DFT (r2SCAN) predicts that a neutral Mn-on-Ag antisite in AgMnBr3 (C2/m) (30-atom cell, from the pure elements) (remark: doubtful: it includes the strain energy of another functional's geometry) has an energy of formation of 0.3 eV.

r²SCAN+SOC gives a neutral Ti-on-Pt antisite (next to 2 Pt, 8 Si and 4 W) in TiWPt2Si4 (P4/mmm) (32-atom cell, from the pure elements) an energy of formation of 0.8 eV.